According to GGA-PBEsol, neutral Pt on the Ge site (Pt_{Ge}) in ordered Pt2Ge0.5Si0.5 in C2/m (24-atom cell) has an average outward breathing displacement of the defect's nearest neighbours of 0.073 Å and a max. displacement of host atoms of 0.098 Å.

According to GGA-PBE, a neutral Al vacancy defect (Vac_{Al}) (6-fold site) in mullite-type Al4Bi2O9 (30-atom cell) has an average outward breathing displacement of the defect's nearest neighbours of 0.306 Å and a max. displacement of host atoms of 0.674 Å.

According to GGA-PBEsol, neutral Zn on the P site (Zn_{P}) in chalcopyrite SnZnP2 in I-42d (32-atom cell) has an average outward breathing displacement of the defect's nearest neighbours of 0.121 Å and a max. displacement of host atoms of 0.341 Å.

At the GGA-PBEsol level, a neutral Ta vacancy defect (Vac_{Ta}) in Mo3Ta in R-3m (32-atom cell) shows an average outward breathing displacement of the defect's nearest neighbours of -0.057 Å and a max. displacement of host atoms of 0.113 Å.

At the GGA-PBE level, a neutral C vacancy (next to 6 Zr) in Zr3NbC4 in R-3m (32-atom cell) shows an average outward breathing displacement of the defect's nearest neighbours of 0.076 Å and a max. displacement of host atoms of 0.084 Å.

At the r²SCAN level, a neutral In vacancy (site 5 of 6) in In3As2Sb in P1 (24-atom cell) shows an average outward breathing displacement of the defect's nearest neighbours of -0.159 Å and a max. displacement of host atoms of 0.234 Å.

According to GGA-PBEsol, neutral Pt on the Ge site (Pt_{Ge}) in PtTiGe in R3m (under -0.5% of biaxial strain in the (111) plane, 24-atom cell) has an average outward breathing displacement of the defect's nearest neighbours of 0.101 Å and a max. displacement of host atoms of 0.131 Å.

According to GGA-PBEsol, a neutral Sc vacancy in ScGa2AlO6 in R3 (40-atom cell) has an average outward breathing displacement of the defect's nearest neighbours of 0.120 Å and a max. displacement of host atoms of 0.343 Å.

According to GGA-PBEsol, a neutral Ag-on-Cu antisite in AgCuAl in P3m1 (27-atom cell) has an average outward breathing displacement of the defect's nearest neighbours of 0.045 Å and a max. displacement of host atoms of 0.053 Å.

At the r²SCAN level, a neutral Pd vacancy defect (Vac_{Pd}) (12-fold site) in CdPd5As in P4/mmm (28-atom cell) shows an average outward breathing displacement of the defect's nearest neighbours of -0.019 Å and a max. displacement of host atoms of 0.059 Å.

At the GGA-PBE level, a neutral Nb vacancy defect (Vac_{Nb}) in NbTaC in P3m1 (27-atom cell) shows an average outward breathing displacement of the defect's nearest neighbours of 0.080 Å and a max. displacement of host atoms of 0.080 Å.

According to rev-vdW-DF2, neutral Mo on the Te site (Mo_{Te}) in 2H-MoTe2 in P63/mmc (24-atom cell) has an average outward breathing displacement of the defect's nearest neighbours of -0.156 Å and a max. displacement of host atoms of 0.158 Å.